* Ga3La3Ni2 (space group Cmcm, No. 63): r²SCAN bulk elastic modulus 63 GPa